First-principles data

wurtzite AlN (P63mc), Sc on Al's site next to a vacancy of N, charge +2, spin 1/2, about Cs symmetry, nucleus: N with 4 Al at 1.84 to 1.92 Å, 3.65 Å from the atom with the most spin, mean of 2 alike / DFT-HSE06 / ¹⁴N Fermi contact hyperfine constant: 7.01 MHz / axial part b of the ¹⁴N hyperfine interaction (A∥ = a_iso + 2b): 2.08 MHz / C_Q(¹⁴N): 0.48 MHz / EFG asymmetry parameter η: 0.27 / Voronoi atomic spin population ρ: 0.039 electrons / N_s↑ − N_s↓ in the atom's PAW sphere: 0.003 electrons
wurtzite GaN, Ca on the Ga site next to Sn on the Ga site, charge +1, spin 1/2, about C1 symmetry, nucleus: N with 4 Ga at 1.92 to 1.96 Å, 2.87 Å from the atom with the most spin / DFT-HSE06 / ¹⁴N Fermi contact hyperfine constant: 4.04 MHz / axial part b of the ¹⁴N hyperfine interaction (A∥ = a_iso + 2b): 3.44 MHz / C_Q(¹⁴N): 0.24 MHz / EFG asymmetry parameter η: 0.50 / Voronoi atomic spin population ρ: 0.061 electrons / N_s↑ − N_s↓ in the atom's PAW sphere: 0.002 electrons